When Mo2N11NaSc2Ti6 in R-3m, #166 is calculated with r2SCAN, the shear modulus is 134 GPa and the Young's modulus is 338 GPa.